formula & space group & system & functional & lower vibrational energy ħω of Ar perpendicular to the migration path (host atoms fixed) [meV] & upper local-mode energy ħω_⊥ of argon transverse to the path (frozen host) [meV] \\
\hline
cubic TiC (titanium carbide) & Fm-3m, No. 225 & Arᵢ migration, Ar on the C site with that atom kicked out in the ground state, at the highest saddle point for 3D diffusion, where Ar has 3 Ti and 4 C neighbors and host C is off-lattice & r2SCAN meta-GGA & 29 & 69 \\